{"compound": "Zn3SSe2", "space_group": "P3m1", "system": "neutral sulfur vacancy (site 1 of 2), 36-atom host supercell", "method": "r²SCAN+D4", "theoretical width of the largest electronic gap close to EF [eV]": 1.662, "theoretical highest occupied to lowest unoccupied eigenvalue gap [eV]": 1.662}
{"compound": "BaTiAs2O8", "space_group": "C2/m", "system": "neutral titanium antisite on the arsenic site, 36-atom host supercell", "method": "PBEsol", "theoretical width of the largest electronic gap close to EF [eV]": 2.910, "theoretical highest occupied to lowest unoccupied eigenvalue gap [eV]": 0.000}
{"compound": "Cd6SSe3Te2", "space_group": "Pm", "system": "neutral Se-on-Te antisite (site 1 of 2), 24-atom cell", "method": "HSE06", "theoretical width of the largest electronic gap close to EF [eV]": 1.023, "theoretical highest occupied to lowest unoccupied eigenvalue gap [eV]": 1.023}
{"compound": "CsRbIn2O2", "space_group": "Cm", "method": "r²SCAN+rVV10", "theoretical width of the largest electronic gap close to EF [eV]": 1.042, "theoretical highest occupied to lowest unoccupied eigenvalue gap [eV]": 1.042}
{"compound": "In5Ga3P3As5", "space_group": "Pmm2", "method": "r²SCAN+rVV10", "theoretical width of the largest electronic gap close to EF [eV]": 0.538, "theoretical highest occupied to lowest unoccupied eigenvalue gap [eV]": 0.538}
{"compound": "α-Li2O", "system": "cadmium substitutional on lithium, 3.85% Cd-doped", "method": "HSE06", "remark": "doubtful: the cells may differ in a second way, such as a distortion that only some of them made, so their differences needn't come from the stated change", "theoretical width of the largest electronic gap close to EF [eV]": 3.103, "theoretical highest occupied to lowest unoccupied eigenvalue gap [eV]": 1.000, "lab value": "undoped Li2O (Fm-3m): band gap 8.0 eV (single crystal)"}
{"compound": "AgFeS2O8", "space_group": "C2/m", "method": "HISS", "remark": "not the ground state", "theoretical width of the largest electronic gap close to EF [eV]": 3.477, "theoretical highest occupied to lowest unoccupied eigenvalue gap [eV]": 3.477, "maximum site-projected spin moment [Bohr magnetons]": 4.297}
{"compound": "alpha-SnF2", "space_group": "C2/c", "system": "neutral interstitial hydrogen atom, 48-atom host supercell", "method": "DD-RSH-CAM", "theoretical width of the largest electronic gap close to EF [eV]": 2.483, "theoretical highest occupied to lowest unoccupied eigenvalue gap [eV]": 2.217, "total spin magnetic moment of the cell [Bohr magnetons]": 1, "maximum site-projected spin moment [Bohr magnetons]": 0.118}
{"compound": "Na3TeH", "space_group": "Pm-3m", "system": "arsenic substitutional on tellurium, 1/8 substitution", "method": "HSE06", "remark": "doubtful: the k-mesh, or the interpolation on it, may be too coarse", "theoretical width of the largest electronic gap close to EF [eV]": 1.757, "maximum site-projected spin moment [Bohr magnetons]": 0.319}
{"compound": "Sn3GeSi2", "space_group": "I-4m2", "method": "HISS", "remark": "doubtful: the k-mesh, or the interpolation on it, may be too coarse", "theoretical width of the largest electronic gap close to EF [eV]": 1.197, "theoretical highest occupied to lowest unoccupied eigenvalue gap [eV]": 1.197}
{"compound": "AgHgSI", "space_group": "Pmma", "system": "tellurium substitutional on iodine (6-fold site), 1/8 substitution", "method": "HSE06", "theoretical width of the largest electronic gap close to EF [eV]": 1.242, "theoretical highest occupied to lowest unoccupied eigenvalue gap [eV]": 0.506, "total spin magnetic moment of the cell [Bohr magnetons]": 1, "maximum site-projected spin moment [Bohr magnetons]": 0.432}
{"compound": "YRhH6", "space_group": "R-3m", "system": "lanthanum substitutional on yttrium, 1/8 substitution", "method": "HSE06", "theoretical width of the largest electronic gap close to EF [eV]": 1.999, "theoretical highest occupied to lowest unoccupied eigenvalue gap [eV]": 1.999}